r2SCAN+rVV10 gives monoclinic P21/c ZrO<sub>2</sub> co-doped with Ge (6.25%) and Ti (6.25%) on the cation sublattice (0 GPa, Zr<sub>28</sub>Ge<sub>2</sub>Ti<sub>2</sub>O<sub>64</sub> quasirandom supercell, single configuration) an effective number of nearest neighbors of O of 3.2 and an average bond distance of O to its bonded neighbors of 2.103 Å.
r2SCAN+rVV10 predicts that antipolar o-ZrO<sub>2</sub> (Pbca) with 3.12% of cation sites occupied by Mg and 6.25% by Ta (0 GPa, Zr<sub>29</sub>Ta<sub>2</sub>MgO<sub>64</sub> quasirandom supercell, single configuration) has an effective number of nearest neighbors of O of 3.4 and an average bond distance of O to its bonded neighbors of 2.138 Å.
r2SCAN+rVV10 predicts that polar orthorhombic (Pca21) Hf0.5Zr0.5O2 with Mg on 6.25% of the cation sites and compensating vacancies on 3.12% of the O sites (clamped to the polar phase's (001) plane at 0% biaxial strain, in its own lowest orientation, one quasi-random Hf15Zr15Mg2O62 cell) has an effective number of nearest neighbors of O of 3.4 and an average bond distance of O to its bonded neighbors of 2.129 Å.
r2SCAN+rVV10 predicts that oxygen-deficient antipolar Pbca HfO<sub>2</sub> with cation fractions of 3.12% La and 3.12% Y compensated by vacancies at 1.56% of the oxygen positions (0 GPa, Hf<sub>30</sub>LaYO<sub>63</sub> quasirandom supercell, single configuration) has an effective number of nearest neighbors of O of 3.4 and an average bond distance of O to its bonded neighbors of 2.135 Å.
r2SCAN+rVV10 gives antipolar orthorhombic Pbca Hf<sub>0.5</sub>Zr<sub>0.5</sub>O<sub>2</sub> with a gallium cation fraction of 12.5% and a compensating oxygen-vacancy concentration of 3.12% of O sites (coherent with the (111) plane of the polar phase at +2% biaxial strain, in its own most stable orientation, one SQS supercell (Hf<sub>14</sub>Zr<sub>14</sub>Ga<sub>4</sub>O<sub>62</sub>)) an effective number of nearest neighbors of O of 3.3 and an average bond distance of O to its bonded neighbors of 2.124 Å.
r2SCAN+rVV10 gives antipolar o-HfO<sub>2</sub> (Pbca) with 3.12% of cation sites occupied by Sr and 6.25% by Nb (0 GPa, Hf<sub>29</sub>Nb<sub>2</sub>SrO<sub>64</sub> quasirandom supercell, single configuration) an effective number of nearest neighbors of O of 3.4 and an average bond distance of O to its bonded neighbors of 2.127 Å.
r2SCAN+rVV10 predicts that Ti-substituted Pca2₁ Hf<sub>0.5</sub>Zr<sub>0.5</sub>O<sub>2</sub>, 12.5% of cation sites (coherent with the (001) plane of the polar phase at 0% biaxial strain, in its own most stable orientation, one SQS supercell (Hf<sub>14</sub>Zr<sub>14</sub>Ti<sub>4</sub>O<sub>64</sub>)) has an effective number of nearest neighbors of O of 3.3 and an average bond distance of O to its bonded neighbors of 2.113 Å.
r2SCAN+rVV10 predicts that cation-anion co-doped Hf<sub>0.5</sub>Zr<sub>0.5</sub>O<sub>2</sub> (Sc on 3.12% of metal sites, H on 1.56% of anion sites) in the antipolar orthorhombic Pbca phase (0 GPa, Zr<sub>16</sub>Hf<sub>15</sub>ScO<sub>63</sub>H quasirandom supercell, single configuration) has an effective number of nearest neighbors of O of 3.5, an average bond distance of O to its bonded neighbors of 2.138 Å, an effective number of nearest neighbors of H of 2.9 and an average bond distance of H to its bonded neighbors of 2.180 Å.